Calculated properties

We ran r²SCAN on CuInSiS4 [I-4] and found that its average electron effective mass is 0.29 m_0.
We ran LDA on C2Hf2V [R-3m, No. 166] and found that its E_form is -0.63 eV/atom.
When MgZr2Ga [P4/mmm] is calculated with PBEsol, the density of states N(E) averaged over approximately E_F ± 0.2 eV is 0.767 states/eV per atom, the VRH shear modulus G is 45.96 GPa, the VRH-averaged elastic modulus E is 118.5 GPa, the elastic stiffness c11 is 143.7 GPa, the elastic stiffness c12 is 65.76 GPa and the elastic stiffness c13 is 74.07 GPa.
When GePb3Se4 [R-3m, No. 166] is calculated with r²SCAN, the theoretical band-gap energy is 0.47 eV.
We ran MACE-MPA-0 (machine-learned potential) on Fe4Mo [I4/m, No. 87] and found that its E_form is 0.07 eV/atom.
We ran r2SCAN+D3(BJ) on F8MgNbO2V [Cm, No. 8] (remark: doubtful: two programs disagree under rVV10) and found that its lattice constant c is 7.583 angstrom.
We ran PBEsol on ordered Mg0.5Zn3.5S3O [P3m1, No. 156] and found that its static ε_r is 9.5.
When Ca2CoLa4Ni3 [Cm, No. 8] ((001) in-plane biaxial strain of -2%) is calculated with PET-OMat-S (machine-learned potential), the energy relative to the unstrained structure is 4.349 meV per atom and the ⟨σ_∥⟩ (tension positive) is -1.335 GPa.